Simulation summary

* B-doped Σ19 (116)[1-10] symmetric tilt grain boundary of bcc Mo, solute in interstitial positions, 1.63 per nm² of boundary area: LAK + Landauer transport (remark: the same calculation in r2SCAN missed its lab check on pure metals' clean boundaries; may not be converged) solute-induced increase in specific grain boundary resistance -0.065 fΩ m², RA product 0.831 fΩ m², 1 − T̄ (T̄ = mean electron transmission probability) 49.7 %, ballistic Landauer conductance per unit area 0.5984 ×10¹⁵ S/m²